Simulation summary

r2SCAN predicts that an O atom (bonded to 2 In and 2 Ga; 3.97 Å from the defect) at an O vacancy with one H 2.3 Å away (charge -1; as H on metal; the missing O was bonded to 1 In, 2 Ga and 1 Zn; the metals nearest to the vacant site are Ga at 1.6 Å, In at 1.7 Å, Ga at 2.5 Å, Zn at 2.6 Å and In at 3.7 Å) in amorphous multicomponent oxide with In, Ga and Zn cations in a mole ratio of 1:2:1 (remark: not checked against measurements; a learned potential made the glass; metals trap two of the electrons, and in HSE06 such forms are almost never as stable as charge +1; without the cell's charged background, about 0.2 eV higher per unit of positive charge; with the core hole its sign may differ) has an O 1s XPS binding energy shift (initial-state approximation) referenced to the mean of all O sites in the defect-free film of -0.21 eV and an initial-state O 1s core-level binding energy shift relative to the same atom in the defect-free structure of -0.17 eV.

r2SCAN gives an O atom (bonded to 2 Ga and 1 Zn; to 2 Ga and 2 Zn without the defect; 3.78 Å from the defect) at an O vacancy (charge +2; the missing O was bonded to 2 Ga and 1 Zn; nearest metals Ga at 1.6 Å, Ga at 2.0 Å, Zn at 2.0 Å, Zn at 3.0 Å and Zn at 3.4 Å) in amorphous Ga-Zn oxide (Ga:Zn = 1:1) (remark: not checked against measurements; a learned potential made the glass; includes a lasting rearrangement of the glass; without the cell's charged background, about 0.2 eV higher per unit of positive charge; with the core hole its sign may differ) an O 1s XPS binding energy shift (initial-state approximation) referenced to the mean of all O sites in the defect-free film of -0.13 eV and an initial-state O 1s core-level binding energy shift relative to the same atom in the defect-free structure of 0.23 eV.

r2SCAN predicts that an O atom (bonded to 1 In, 1 Ga and 1 Zn; 2.39 Å from the defect) at interstitial H (charge +1; as a hydroxyl; nearest metals Zn at 2.2 Å, Zn at 2.4 Å, Ga at 2.4 Å, In at 2.7 Å and Zn at 2.8 Å) in amorphous multicomponent oxide with In, Ga and Zn cations in a mole ratio of 1:3:6 (remark: not checked against measurements; a learned potential made the glass; without the cell's charged background, about 0.2 eV higher per unit of positive charge; with the core hole its sign may differ) has an O 1s XPS binding energy shift (initial-state approximation) referenced to the mean of all O sites in the defect-free film of 0.09 eV and an initial-state O 1s core-level binding energy shift relative to the same atom in the defect-free structure of 0.18 eV.

r2SCAN gives an O atom (bonded to 4 Zn; 2.93 Å from the defect) at an O vacancy (charge +2; the missing O was bonded to 3 Zn; nearest metals Zn at 2.1 Å, Zn at 2.7 Å, Zn at 2.7 Å, Ga at 3.2 Å and Zn at 3.3 Å) in a-GaZnO (Ga:Zn = 1:2) (remark: not checked against measurements; a learned potential made the glass; includes a lasting rearrangement of the glass; without the cell's charged background, about 0.2 eV higher per unit of positive charge; with the core hole its sign may differ) an O 1s XPS binding energy shift (initial-state approximation) referenced to the mean of all O sites in the defect-free film of 0.40 eV and an initial-state O 1s core-level binding energy shift relative to the same atom in the defect-free structure of -0.04 eV.

r2SCAN gives an O atom (bonded to 2 In and 2 Zn; 2.63 Å from the defect) at an O vacancy holding two H (charge +2; as one H on metal and a hydroxyl; the missing O was bonded to 3 In and 1 Zn; nearest metals In at 2.1 Å, In at 2.1 Å, Zn at 2.5 Å, In at 2.6 Å and Zn at 3.2 Å) in amorphous multicomponent oxide with In, Ga and Zn cations in a mole ratio of 2:1:3 (remark: not checked against measurements; a learned potential made the glass; without the cell's charged background, about 0.2 eV higher per unit of positive charge; with the core hole its sign may differ) an O 1s XPS binding energy shift (initial-state approximation) referenced to the mean of all O sites in the defect-free film of 0.80 eV and an initial-state O 1s core-level binding energy shift relative to the same atom in the defect-free structure of 0.23 eV.

r2SCAN predicts that an O atom (bonded to 3 In and 1 Zn; 3.17 Å from the defect) at an O vacancy holding one H (charge +1; as H on metal; the missing O was bonded to 2 In and 1 Ga; nearest metals Ga at 1.8 Å, In at 2.2 Å, In at 2.3 Å, In at 3.6 Å and Ga at 3.7 Å) in amorphous multicomponent oxide with In, Ga and Zn cations in a mole ratio of 3:2:1 (remark: not checked against measurements; a learned potential made the glass; without the cell's charged background, about 0.2 eV higher per unit of positive charge; with the core hole its sign may differ) has an O 1s XPS binding energy shift (initial-state approximation) referenced to the mean of all O sites in the defect-free film of -0.27 eV and an initial-state O 1s core-level binding energy shift relative to the same atom in the defect-free structure of 0.15 eV.

r2SCAN predicts that an O atom (bonded to 3 In; 3.00 Å from the defect) at an O vacancy holding one H (charge -1; as H on metal; the missing O was bonded to 3 In; nearest metals In at 1.8 Å, In at 2.1 Å, In at 2.4 Å, In at 3.4 Å and In at 3.6 Å) in a-InZnO (In:Zn = 5:1) (remark: not checked against measurements; a learned potential made the glass; it may ionize in a larger cell; metals trap two of the electrons, and in HSE06 such forms are almost never as stable as charge +1; without the cell's charged background, about 0.2 eV higher per unit of positive charge; with the core hole its sign may differ) has an O 1s XPS binding energy shift (initial-state approximation) referenced to the mean of all O sites in the defect-free film of 0.04 eV and an initial-state O 1s core-level binding energy shift relative to the same atom in the defect-free structure of 0.15 eV.

r2SCAN gives an O atom (bonded to 3 In and 1 Zn; 2.75 Å from the defect) at interstitial H (charge +1; as a hydroxyl; nearest metals Zn at 2.2 Å, Zn at 2.5 Å, In at 2.7 Å, In at 2.8 Å and Zn at 2.8 Å) in a-InZnO (In:Zn = 1:3) (remark: not checked against measurements; a learned potential made the glass; without the cell's charged background, about 0.2 eV higher per unit of positive charge; with the core hole its sign may differ) an O 1s XPS binding energy shift (initial-state approximation) referenced to the mean of all O sites in the defect-free film of 0.14 eV and an initial-state O 1s core-level binding energy shift relative to the same atom in the defect-free structure of 0.09 eV.

r2SCAN predicts that an O atom (bonded to 3 In and 1 Zn; 3.32 Å from the defect) at an O vacancy (charge +2; the missing O was bonded to 2 In, 1 Ga and 1 Zn; nearest metals In at 2.0 Å, Ga at 2.1 Å, In at 2.6 Å, Zn at 2.8 Å and Zn at 3.2 Å) in amorphous multicomponent oxide with In, Ga and Zn cations in a mole ratio of 3:1:2 (remark: not checked against measurements; a learned potential made the glass; includes a lasting rearrangement of the glass; without the cell's charged background, about 0.2 eV higher per unit of positive charge; with the core hole its sign may differ) has an O 1s XPS binding energy shift (initial-state approximation) referenced to the mean of all O sites in the defect-free film of 0.19 eV and an initial-state O 1s core-level binding energy shift relative to the same atom in the defect-free structure of 0.03 eV.

r2SCAN gives an O atom (neighbours Ga at 1.81 Å (which has 4 O), Ga at 1.90 Å (3 O), Zn at 1.90 Å (4 O); 2.82 Å from the defect) at an O vacancy holding one H (charge -1; as H on metal; the missing O was bonded to 2 Ga and 1 Zn; nearest metals Ga at 1.6 Å, Zn at 1.8 Å, Ga at 3.1 Å, Zn at 3.4 Å and Ga at 3.5 Å) in amorphous Ga-Zn oxide (Ga:Zn = 2:1) (remark: not checked against measurements; a learned potential made the glass; metals trap two of the electrons; without the cell's charged background, about 0.2 eV higher per unit of positive charge; with the core hole its sign may differ) an O 1s XPS binding energy shift (initial-state approximation) referenced to the mean of all O sites in the defect-free film of -0.55 eV and an initial-state O 1s core-level binding energy shift relative to the same atom in the defect-free structure of -0.68 eV.

r2SCAN gives an O atom (bonded to 2 In and 1 Ga; to 2 In and 2 Ga without the defect; 2.18 Å from the defect) at an O vacancy holding one H (charge -1; as H on metal; the missing O was bonded to 1 In, 1 Ga and 2 Zn; nearest metals Zn at 1.8 Å, Zn at 1.9 Å, Ga at 2.1 Å, In at 2.4 Å and In at 3.4 Å) in amorphous In-Ga-Zn oxide (In:Ga:Zn = 2:3:1) (remark: not checked against measurements; a learned potential made the glass; metals trap two of the electrons, and in HSE06 such forms are almost never as stable as charge +1; without the cell's charged background, about 0.2 eV higher per unit of positive charge; with the core hole its sign may differ) an O 1s XPS binding energy shift (initial-state approximation) referenced to the mean of all O sites in the defect-free film of -0.04 eV and an initial-state O 1s core-level binding energy shift relative to the same atom in the defect-free structure of -0.34 eV.

r2SCAN predicts that an O atom (bonded to 1 In and 2 Ga; 2.93 Å from the defect) at an O vacancy holding one H (charge +1; as H on metal; the missing O was bonded to 2 In and 2 Ga; nearest metals In at 1.9 Å, Ga at 2.0 Å, In at 2.1 Å, Ga at 2.9 Å and Ga at 3.6 Å) in a-InGaO (In:Ga = 2:1) (remark: not checked against measurements; a learned potential made the glass; includes a lasting rearrangement of the glass; without the cell's charged background, about 0.2 eV higher per unit of positive charge; with the core hole its sign may differ) has an O 1s XPS binding energy shift (initial-state approximation) referenced to the mean of all O sites in the defect-free film of 0.06 eV and an initial-state O 1s core-level binding energy shift relative to the same atom in the defect-free structure of -0.01 eV.